formula	space group	measured	theory	result
MnGaAs2	I-42d	-	DFT (r2SCAN)	maximum magnetic moment on an individual atom 3.89 μ_B; saturation magnetisation μ_0M_s 0.50 T; unsigned degree of spin polarisation at E$_{F}$ 100 %; ferromagnetic stabilization energy relative to the lowest competing magnetic order 71 meV per magnetic atom
Sn$_{2}$WO$_{5}$	C2/m	-	DFT (r2SCAN)	formation energy per atom -1.79 eV/atom
CsLaCu$_{2}$S$_{4}$	Pc	-	hybrid DFT (HSE06)	calculated minimum direct band gap 2.31 eV
trisodium hexafluoromanganate	P$\bar{1}$	-	r2SCAN+U	crystallographic density D$_{x}$ 3.21 g cm⁻³; E$_{hull}$ (compound itself excluded from the hull) 0 meV atom⁻¹
nickeline (nickel monoarsenide)	P6$_{3}$/mmc	band gap 0 eV (niccolite, metallic, no gap)	PBEsol+DMFT at 600 K with a fixed double counting, paramagnetic	E$_{g}$ (DMFT, paramagnetic) 0.0 eV; m*/m$_{DFT}$ from DMFT 1.2; linear specific-heat coefficient γ (DMFT, per f.u.) 2.7 mJ/(mol K²); highest DMFT-calculated instantaneous local moment along the quantization axis 1.02 μ_B; largest long-lived local moment along one axis in paramagnetic DMFT 0.0 μ_B
Ta$_{4}$Co$_{5}$Si$_{3}$	Amm2	-	DFT (r2SCAN)	crystallographic density D$_{x}$ 12.09 g cm⁻³; E$_{hull}$ (compound itself excluded from the hull) 47 meV atom⁻¹; cohesive energy (E$_{coh}$) 6.28 eV/atom; density of states at the Fermi energy 0.66 per eV per atom
SrYFeO$_{4}$	P4/nmm	-	r2SCAN+U	maximum magnetic moment on an individual atom 3.84 μ_B; saturation magnetisation μ_0M_s 0.00 T; ferromagnetic stabilization energy relative to the lowest competing magnetic order -239 meV per magnetic atom
Cs$_{2}$Mn$_{4}$SnAs$_{2}$	I4/mmm	-	r2SCAN+rVV10	net magnetization 0.00 Bohr magnetons per atom
EuTa$_{4}$C$_{2}$N$_{3}$	P6$_{3}$mc	-	DFT (r2SCAN)	net magnetization 0.00 Bohr magnetons per atom
Y$_{2}$ScC$_{4}$S	Immm	-	DFT (r2SCAN)	cell volume per atom 15.2 Å³ per atom
RaTiO$_{3}$	R3m	-	DD-r2SCANH with spin-orbit coupling	calculated bandgap 5.07 eV
LiMnS$_{2}$	C2/m	-	DFT (r2SCAN)	calculated bandgap 0.35 eV